First-principles data

Q: What does DFT (r2SCAN) give for Cr2HfTaC2N2 (C2/m)?
A: The density of states within about 0.4 eV of the Fermi level is 0.197 states/eV per atom, the spin polarisation near the Fermi level is -26.56 % and the largest spin moment on one atom is 2.462 μB.

Q: What does BEEF-vdW give for rhombohedral WMn3Te8 (R-3m, No. 166)?
A: The density of states within about 0.4 eV of the Fermi level is 0.595 states/eV per atom, the spin polarisation near the Fermi level is 3.62 % and the largest spin moment on one atom is 3.173 μB.

Task: estimate the optB88-vdW result for cubic Cu6MoO8 (Pm-3, No. 200) (-3.6% uniaxial strain along [110], other dimensions held).
Answer: density of states within about 0.4 eV of the Fermi level 0.716 states/eV per atom

Q: What does DFT-PBEsol give for La2FeSn (Pnma)?
A: The density of states within about 0.4 eV of the Fermi level is 1.116 states/eV per atom.

Q: What does N12 give for CdCoF5 (Immm) (no spin)?
A: The density of states within about 0.4 eV of the Fermi level is 0.675 states/eV per atom and the energy relative to the ferromagnetic start is -350.2 meV per Co atom.

Q: What does hybrid DFT (HSE06) give for orthorhombic Cu2ZnSnS4 (Ama2, No. 40) (+0.8% uniaxial strain along [100])?
A: The density of states within about 0.4 eV of the Fermi level is 0.116 states/eV per atom.

Q: What does DFT (LDA) give for monoclinic TiMoTaC3 (C2/m, No. 12)?
A: The density of states within about 0.4 eV of the Fermi level is 0.399 states/eV per atom.

Q: What does HLE17 give for rhombohedral Ag3Mn3VS8 (R-3m, No. 166)?
A: The density of states within about 0.4 eV of the Fermi level is 0.342 states/eV per atom, the spin polarisation near the Fermi level is 97.86 % and the largest spin moment on one atom is 3.962 μB.

Q: What does hybrid DFT (HSE06) give for Pd2Cu7Sn3 (Imm2)?
A: The density of states within about 0.4 eV of the Fermi level is 0.257 states/eV per atom.

Q: What does hybrid DFT (HSE06) give for trigonal Ta3NbW2C3 (P3m1, No. 156) (P3m1 order with 25% unlike pairs)?
A: The density of states within about 0.4 eV of the Fermi level is 0.283 states/eV per atom.

Task: estimate the DFT (r2SCAN) result for orthorhombic BaAuAl (Pnma, No. 62).
Answer: density of states within about 0.4 eV of the Fermi level 0.548 states/eV per atom

Task: estimate the DFT (r2SCAN) result for orthorhombic Ti2CrCN2 (Fmm2, No. 42) (at 12 GPa).
Answer: density of states within about 0.4 eV of the Fermi level 0.255 states/eV per atom and largest spin moment on one atom 2.208 μB

Q: What does DFT-PBEsol give for tetragonal SrMg2AlGe (I4mm, No. 107) (remark: doubtful: the average over energy may be far from the value at the Fermi level itself, and can even change the other way)?
A: The density of states within about 0.4 eV of the Fermi level is 0.345 states/eV per atom.

Task: estimate the HISS result for monoclinic CaRuCuSi2 (C2, No. 5).
Answer: density of states within about 0.4 eV of the Fermi level 0.333 states/eV per atom

Q: What does DFT-PBEsol give for monoclinic La8Cu2Ag (C2/m, No. 12) (-2.4% biaxial strain in the (010) plane)?
A: The density of states within about 0.4 eV of the Fermi level is 1.089 states/eV per atom, the energy relative to the unstrained cell is 6.517 meV/atom and the mean in-plane stress, positive in tension is -1.497 GPa.

Q: What does DFT-PBEsol give for VNi2Si3 (I-42d)?
A: The density of states within about 0.4 eV of the Fermi level is 0.622 states/eV per atom, the spin polarisation near the Fermi level is 28.68 %, the largest spin moment on one atom is 0.547 μB and the energy relative to the P-4m2 order is 1.340 meV/atom.

Task: estimate the DFT-PBEsol result for hexagonal Au2SnBi (P-6m2, No. 187) (P-6m2 order with 50% unlike pairs).
Answer: density of states within about 0.4 eV of the Fermi level 0.400 states/eV per atom and energy relative to the P3m1 order 0.485 meV/atom

Task: estimate the SG4 result for hexagonal W3TaSe8 (P-6m2, No. 187).
Answer: density of states within about 0.4 eV of the Fermi level 0.213 states/eV per atom

Q: What does DFT (LDA) give for Cu2ZnPbS4 (Ama2)?
A: The density of states within about 0.4 eV of the Fermi level is 0.436 states/eV per atom.

Task: estimate the DFT (LDA) result for tetragonal Au9InSn2 (P4/mmm, No. 123).
Answer: density of states within about 0.4 eV of the Fermi level 0.341 states/eV per atom

Task: estimate the SCAN+rVV10 result for orthorhombic Nb7C2N5 (Immm, No. 71) (-2% biaxial strain in the (010) plane).
Answer: density of states within about 0.4 eV of the Fermi level 0.412 states/eV per atom

Q: What does hybrid DFT (HSE06) give for MgAgZn2Se4 (C2)?
A: The density of states within about 0.4 eV of the Fermi level is 0.520 states/eV per atom.

Task: estimate the DFT-PBEsol result for orthorhombic La2BiTe (Cmme, No. 67).
Answer: density of states within about 0.4 eV of the Fermi level 0.524 states/eV per atom

Q: What does r2SCAN+rVV10 give for V4ZrS10 (P-3m1) (-2% biaxial strain in the (0001) plane)?
A: The density of states within about 0.4 eV of the Fermi level is 0.457 states/eV per atom, the spin polarisation near the Fermi level is 74.94 %, the largest spin moment on one atom is 1.187 μB, the energy relative to the unstrained cell is 8.845 meV/atom and the mean in-plane stress, positive in tension is -3.706 GPa.

Task: estimate the v2-sregTM result for MgZr2ScRu2 (I4/mmm).
Answer: density of states within about 0.4 eV of the Fermi level 0.604 states/eV per atom

Q: What does hybrid DFT (HSE06) give for orthorhombic Co5Al6 (Immm, No. 71) (+0.8% uniaxial strain along [100])?
A: The density of states within about 0.4 eV of the Fermi level is 0.252 states/eV per atom, the energy relative to the unstrained cell is 0.795 meV/atom and the uniaxial stress, positive in tension is 2.620 GPa.

Q: What does DFT (r2SCAN) give for tetragonal CrN (I4/mmm, No. 139) (-3% uniaxial strain along [100])?
A: The density of states within about 0.4 eV of the Fermi level is 0.111 states/eV per atom, the largest spin moment on one atom is 2.510 μB, the energy relative to the unstrained cell is 13.82 meV/atom and the uniaxial stress, positive in tension is -15.82 GPa.
When unstrained CrN (phase not stated) is measured, the ordered moment is 2.4 μB (for Cr, 77 K).

Q: What does DFT-PBEsol give for orthorhombic Ir3WO8 (Immm, No. 71)?
A: The density of states within about 0.4 eV of the Fermi level is 0.398 states/eV per atom, the spin polarisation near the Fermi level is 8.59 % and the largest spin moment on one atom is 0.327 μB.

Q: What does hybrid DFT (HSE06) give for W2Ti2STe7 (P3m1)?
A: The density of states within about 0.4 eV of the Fermi level is 0.145 states/eV per atom.

Task: estimate the DFT-PBEsol result for trigonal Si3C2Sn (P3m1, No. 156) (at 4 GPa).
Answer: density of states within about 0.4 eV of the Fermi level 0.158 states/eV per atom

Q: What does DFT (r2SCAN) give for Ti2MoWAg6Al6 (Fmmm) (+2.4% uniaxial strain along [010], other dimensions held)?
A: The density of states within about 0.4 eV of the Fermi level is 0.650 states/eV per atom, the energy relative to the unstrained cell is 5.532 meV/atom and the uniaxial stress, positive in tension is 4.442 GPa.

Q: What does DFT-PBEsol give for Sc7Ni2Te2 (Imm2) (+3% uniaxial strain along [100], other dimensions held)?
A: The density of states within about 0.4 eV of the Fermi level is 0.987 states/eV per atom, the energy relative to the unstrained cell is 7.305 meV/atom and the uniaxial stress, positive in tension is 3.606 GPa.